Simulation summary

monoclinic TiCo$_3$P$_2$ in C2/m, no. 12 by DFT-r2SCAN -> d$_{NN}$(Co–P) 2.09 Å, d$_{NN}$(Ti–P) 2.61 Å, d$_{NN}$(Ti–Co) 2.63 Å
orthorhombic La$_3$PdPt$_3$ in Imm2, no. 44 by DFT-r2SCAN -> d$_{NN}$(Pd–Pt) 2.64 Å, smallest platinum–platinum separation d$_{min}$ 2.84 Å, d$_{NN}$(La–Pt) 2.97 Å
cubic MgRh$_3$B in Pm$\bar{3}$m, no. 221 by DFT-r2SCAN -> d$_{NN}$(Rh–B) 2.04 Å, d$_{NN}$(Mg–Rh) 2.88 Å
Y4BiSbSe2 in P2/m by r²SCAN+rVV10 -> d$_{NN}$(Y–Se) 2.92 Å, d$_{NN}$(Y–Sb) 3.04 Å, d$_{NN}$(Y–Bi) 3.07 Å
orthorhombic Zr$_3$CoIr$_2$ZnAl$_2$ in Amm2, no. 38 by DFT-r2SCAN -> d$_{NN}$(Co–Al) 2.46 Å, d$_{NN}$(Co–Zn) 2.51 Å, d$_{NN}$(Ir–Al) 2.71 Å, d$_{NN}$(Zr–Ir) 2.76 Å
monoclinic Mg$_8$Pd$_2$Pt in C2/m, no. 12 by DFT-r2SCAN -> d$_{NN}$(Mg–Pt) 2.68 Å, d$_{NN}$(Mg–Pd) 2.69 Å
tetragonal LaNb$_2$Ir$_2$ in I4/mmm, no. 139 by DFT-r2SCAN -> d$_{NN}$(Nb–Ir) 2.58 Å, d$_{NN}$(La–Ir) 3.45 Å
orthorhombic Ba$_6$Ag$_5$In in Immm, no. 71 by DFT-r2SCAN -> d$_{NN}$(Ba–Ag) 3.51 Å, d$_{NN}$(Ba–In) 3.59 Å
tetragonal Eu$_2$Pt$_3$CuSi$_4$ in P$\bar{4}$m2, no. 115 by DFT-r2SCAN -> d$_{NN}$(Pt–Si) 2.44 Å, d$_{NN}$(Cu–Si) 2.46 Å, d$_{NN}$(Eu–Si) 3.22 Å
trigonal CaV$_2$O$_6$ in P$\bar{3}$1m, no. 162 by DFT-r2SCAN -> d$_{NN}$(V–O) 1.86 Å, d$_{NN}$(Ca–O) 2.37 Å
monoclinic NiRh$_2$Pt$_6$ in C2/m, no. 12 by DFT-r2SCAN -> d$_{NN}$(Ni–Pt) 2.70 Å, smallest platinum–platinum separation d$_{min}$ 2.72 Å, d$_{NN}$(Rh–Pt) 2.72 Å
hexagonal Sr$_4$Zn$_2$GaSi$_5$ in P$\bar{6}$m2, no. 187 by DFT-r2SCAN -> d$_{NN}$(Ga–Si) 2.42 Å, smallest silicon–silicon separation d$_{min}$ 2.42 Å, d$_{NN}$(Zn–Si) 2.42 Å, d$_{NN}$(Sr–Si) 3.31 Å, d$_{NN}$(Sr–Zn) 3.32 Å
tetragonal Ni$_{15}$Al$_4$Ge in P4/mmm, no. 123 by DFT-r2SCAN -> d$_{NN}$(Ni–Al) 2.49 Å, d$_{NN}$(Ni–Ge) 2.49 Å, smallest nickel–nickel separation d$_{min}$ 2.49 Å
CaLa4As5 in Immm by r²SCAN+rVV10 -> d$_{NN}$(La–As) 3.03 Å, d$_{NN}$(Ca–As) 3.07 Å
Na2CaCoO4 in I-4 by r²SCAN+U -> d$_{NN}$(Co–O) 1.78 Å, d$_{NN}$(Na–O) 2.26 Å, d$_{NN}$(Ca–O) 2.31 Å
orthorhombic Ca$_3$Ag$_2$Au$_9$ in Immm, no. 71 by DFT-r2SCAN -> smallest gold–gold separation d$_{min}$ 2.66 Å, d$_{NN}$(Ag–Au) 2.85 Å, d$_{NN}$(Ca–Au) 3.14 Å
tetragonal Y$_5$Au$_4$Ga in P4/mmm, no. 123 by DFT-r2SCAN -> d$_{NN}$(Y–Au) 3.09 Å, d$_{NN}$(Y–Ga) 3.10 Å
tetragonal KNaMg$_2$Sb$_2$ in P4mm, no. 99 by r²SCAN+rVV10 -> d$_{NN}$(Mg–Sb) 2.89 Å, d$_{NN}$(K–Sb) 3.41 Å, d$_{NN}$(Na–Sb) 3.47 Å
Sr3MgBr8 in C222 by r²SCAN+rVV10 -> d$_{NN}$(Mg–Br) 2.67 Å, d$_{NN}$(Sr–Br) 2.99 Å
monoclinic Pt$_2$AlSi in P2$_1$/m, no. 11 by DFT-r2SCAN -> d$_{NN}$(Pt–Si) 2.45 Å, d$_{NN}$(Pt–Al) 2.61 Å
Sc4Hf3Zr in C2/m by DFT-r2SCAN -> d$_{NN}$(Sc–Hf) 3.15 Å, d$_{NN}$(Sc–Zr) 3.19 Å
rhombohedral Nb$_4$Re in R$\bar{3}$m, no. 166 by DFT-r2SCAN -> smallest niobium–niobium separation d$_{min}$ 2.76 Å, d$_{NN}$(Nb–Re) 2.78 Å
La5Ni5Cu2 in C2/m by DFT-r2SCAN -> d$_{NN}$(Ni–Cu) 2.47 Å, smallest nickel–nickel separation d$_{min}$ 2.54 Å, d$_{NN}$(La–Ni) 2.84 Å
orthorhombic MnTaTe$_2$ in Cmce, no. 64 by r²SCAN+rVV10 -> d$_{NN}$(Mn–Te) 2.60 Å, d$_{NN}$(Mn–Ta) 2.67 Å